First-principles data

Ru(0001) + 1/4 ML O (hcp hollows, 2×2), band of the Al-C stretch of CH3 bonded to Al and Ru (mixed with the symmetric Ru-O stretch of O bonded to Al and three Ru; Al-C stretch of CH3 bonded to Al; the lower in wavenumber of 2 such; one mode per cell) at the reacting site after the step AlMe3 → AlMe2* + Me*, computational cell 1.0 nm² in area
functional: r²SCAN+rVV10
remark: not checked against measurements; the product may have lower forms
infrared intensity (per cell, field normal to the surface): 7.0 km/mol

a-InGaO (In:Ga = 3:1), O atom (neighbours Ga at 1.93 Å (which has 4 O), In at 2.20 Å (5 O), In at 2.37 Å (5 O), In at 2.42 Å (6 O); 3.18 Å from the defect) at an O vacancy (charge 0; the missing O was bonded to 2 In and 2 Ga; nearest metals Ga at 1.7 Å, In at 2.3 Å, Ga at 2.4 Å, In at 2.5 Å and Ga at 3.5 Å)
functional: HSE06 ΔSCF on r²SCAN geometries
remark: not checked against measurements; a learned potential made the glass; the structure isn't a minimum in HSE06; it may ionize in a larger cell
core-level O 1s binding-energy shift (relative to its element's mean in the defect-free film): 0.61 eV

AlH2(dmap) adsorbed on Al-terminated NiAl(100), dmap: 1-dimethylamino-2-propoxide
functional: detailed balance with unit sticking on optB88-vdW//rev-vdW-DF2
remark: the same calculation in rev-vdW-DF2 missed its lab check on binding energies
log10 of the desorption rate constant in s⁻¹ (200 °C): -15.1
log10 of the desorption rate constant in s⁻¹ (300 °C): -9.2
log10 of the desorption rate constant in s⁻¹ (400 °C): -5.1

tetragonal (P42/nmc) HfO2 with Y on 12.5% of the cation sites and Mo on 6.25% of the cation sites, stress-free, one quasi-random Hf26Y4Mo2O64 cell
functional: DFT-LDA
remark: not checked against measurements; the tetragonal cell is distorted, and is tetragonal only on average
shortest edge of the pseudocubic cell: 5.038 Å
middle edge of the pseudocubic cell: 5.062 Å
longest edge of the pseudocubic cell: 5.127 Å

cubic copper (Cu) in Fm$\bar{3}$m, #225, substitutional-interstitial V-O pair (V on the Cu site), 108-site supercell, pair separation 3.01 Å, 3 common host neighbors, O coordinated by 6 Cu
functional: DFT (r2SCAN)
remark: not checked against measurements
binding energy (positive if they attract): -0.061 eV

aqueous cleavage of the Si-Si bond of SiH(OSiH3)(SiH3)-SiH3 (a cluster model of silicon's native oxide) by HF2⁻ with NH4⁺, 3 extra explicit H2O, [preassociated etchant] = 1 M, associative mechanism
functional: r²SCAN-D4/SMD//B3LYP-D4
remark: this method missed its lab check; B3LYP-D4 and ωB97M-V disagree, so the saddle may be misplaced
Gibbs energy barrier at 25 °C (largest rise from the reactants or any minimum reached first): 82.9 kJ/mol
log10 of the Eyring rate per bond in s⁻¹ (25 °C, 1 mol/L of preassociated etchant): -1.7

a-Ta$_{2}$O$_{5}$ (4.7 OH/nm²), N atom (in C6H16HfN2; bonded to 2 C and Hf; one of 2 alike) of the adsorbed product of the step O-H* + O-Hf(NEtMe)3* → (O)2Hf(NEtMe)2* + HNEtMe (earlier: Hf(NEtMe)4 binds at O-H and loses NEtMe as HNEtMe), adsorbate coverage of 0.79 per nm²
functional: r²SCAN on r²SCAN+rVV10 geometries
remark: one small patch, and a learned potential made the glass; the surface is metastable, as it has a lower form; the product may have lower forms
Bader charge of N (ground state): -1.28 e
Bader charge of N (with the core hole, counting its charge): -1.19 e
adsorbate's gain of Bader electrons with the core hole (which overstates the charge transfer): 0.17

reaction Ti(N(CH3)2)2Cl2* → Ti(N(CH3)2)Cl2* + N(CH3)2* on Si-terminated C49-TiSi2(021) (axes a < c < b)
functional: r²SCAN+rVV10//rev-vdW-DF2
remark: the same calculation in rev-vdW-DF2 missed its lab check
activation barrier from the adsorbed reactant: 0.46 eV
energy of the transition state relative to the gas-phase reactant: -1.42 eV

Rh interstitial in a-GeO$_{2}$, q = 0, mean over supercells
functional: DFT (r2SCAN)
remark: a learned potential made the glass
Bader charge of Rh (at the start of migration): 0.54 e
net spin moment (at the start of migration): 1 μB
distance from Rh to its nearest atom (at the start of migration): 1.96 Å
strain energy of the glass (at the start of migration): 3.86 eV

zinc-blende cadmium sulfide in F$\bar{4}$3m, #216, Re$_{Cd}$ center
functional: hybrid DFT (HSE06)
zero phonon line (electron capture at charge +2): 1.09 eV
relaxation energy (electron capture at charge +2): 0.32 eV
mean phonon energy (electron capture at charge +2): 30 meV
lower bound on the Huang Rhys factor (electron capture at charge +2): 10.6
classical barrier to nonradiative capture (electron capture at charge +2): 0.47 eV
emission peak if radiative (electron capture at charge +2): 0.77 eV

tetragonal copper dialuminide (CuAl$_{2}$) in I4/mcm, #140, unsupported (101) film with a thickness of 1.12 nm, made, slab of 18 atomic layers cleaved to leave Al 0.34 Å above the underlying Cu plane on each face, upper face carrying an ordered array of 4.3 F adatoms per nm²
functional: DFT (r2SCAN)
relaxed interlayer spacing (layers 1 and 2 from the top): 0.303 Å
relaxed interlayer spacing (layers 2 and 3 from the top): 0.367 Å
relaxed interlayer spacing (layers 3 and 4 from the top): 1.094 Å

CO/AlN(10$\bar{1}$0)-(OH,H) with one OH on every top Al and one H on every top N, coverage 1.08 × 10¹⁴ cm⁻², molecular state
functional: rev-vdW-DF2//r²SCAN+rVV10
remark: not checked against measurements; the surface is metastable, as it has a lower form
adsorption energy (negative if bound): -0.16 eV